| formula | case | theory | remark | harmonic frequency ω [cm^-1] |
|---|---|---|---|---|
| (101) surface of α-cristobalite SiO$_2$ with 4.9 Q³ silanols/nm² | band of the bend of OH bonded to Si (mixed with the Si-O stretch of OH bonded to Si; motion of the slab's own bonds; one mode per cell) at the reacting site before the step O-H* + RuCp2 → O-Ru(C5H5)* + CpH, simulation cell of 1.6 nm² | PBEsol | such values missed their lab check in r2SCAN+rVV10 | 991 |